First-principles data

r2SCAN meta-GGA gives SnTaSe2 (P63/mmc) a mass density of 8.04 g cm⁻³, an energy relative to the most stable decomposition products of 22 meV per atom, a cohesive energy of 4.75 eV per atom and a DOS at EF of 0.30 per eV per atom.
r2SCAN meta-GGA predicts that LiWS2 (P21/m) has a G-modulus of 56.6 GPa and a modulus of elasticity of 140 GPa.
r²SCAN linear response gives CsCoO2 (I-42d) (transition: Néel) a θCW (linear response) of -694 K, a magnon bandwidth from linear-response theory of 131 meV and a magnon velocity from linear response of 46.0 km/s.
DFT (PBE) gives LuZr3 (Pm-3m) a total magnetic moment per atom of 0.00 Bohr magnetons per atom.